DFT results

optB88-vdW predicts that Zr3Ge2 (space group P4/mbm) has an E<sub>f</sub> of -0.75 eV per atom.

r2SCAN+SOC predicts that C<sub>N</sub> (next to 1 Ga, 2 Sn and 1 Zn) in Zn<sub>3</sub>Ga<sub>2</sub>Sn<sub>3</sub>N<sub>8</sub> (zinc gallium tin nitride) (space group P-4) (6.25% C substitution) has a calculated maximum gap around the Fermi energy of 0.536 eV and a calculated electronic gap between occupied and empty levels of 0.000 eV.

rev-vdW-DF2 gives Pt2PdSe6 (space group P-31m) a V/N of 20.3 Å^3/atom.

AM05 predicts that the (100) surface of Mg2Cd3S3Se2 (space group Imm2) (8.3 Å film) has a calculated bandgap of 2.06 eV.

r²SCAN predicts that the (11-20) surface of HfPdNiAl (space group P-6m2) (6.2 Å film) has a calculated bandgap of 0.00 eV.

r²SCAN predicts that Ta2CoAl3 (space group R-3m) has an electronic density of states near the Fermi level (within about 0.4 eV) of 0.708 states/eV per atom.

OFR2 predicts that a neutral N vacancy (next to 3 Ge and 1 Si) in SnGe4SiN8 (space group F-43m) (28-atom cell, from the pure elements) (remark: doubtful: it includes the strain energy of another functional's geometry) has a defect formation enthalpy ΔH<sub>f</sub> of 3.42 eV.

r2SCAN+SOC predicts that the (100) surface of Ba<sub>3</sub>Sr<sub>2</sub>Pd intermetallic (space group Immm) (8.7 Å slab) has an E<sub>vac</sub> − E<sub>F</sub> of 2.44 eV.